DFT results

r²SCAN gives Sc6NiPt3Cu6 intermetallic (P-6) (at 3 GPa) an a of 6.547 Å, a cell parameter along the c axis of 7.046 Å, a density of 8.221 g/cm3, a mean nearest-neighbour (NN) spacing of 2.591 Å, a minimum first-shell coordination distance d_min of Cu of 2.482 Å and a longest Cu–X distance (X = first-shell neighbor) of 3.152 Å.
r2SCAN+D3(BJ) gives Hf4ZrS9Te (P3m1) (-0.5% biaxial strain in the (0001) plane) an a of 3.638 Å, a cell parameter along the c axis of 29.91 Å, a density of 5.915 g/cm3, a mean nearest-neighbour (NN) spacing of 2.558 Å, a minimum first-shell coordination distance d_min of S of 2.497 Å and a longest S–X distance (X = first-shell neighbor) of 2.560 Å.